rhombohedral CaMgSe2 in #160; DD-PBE0+SOC; theoretical minimum direct energy gap: 4.049 eV
chalcopyrite GaCuS2 in #122, ε_biax = +0.75% in the (001) plane; optB88-vdW+U; theoretical minimum direct energy gap: 1.317 eV [expt.: unstrained GaCuS2 (chalcopyrite, I-42d): band gap 2.4 eV (300 K)]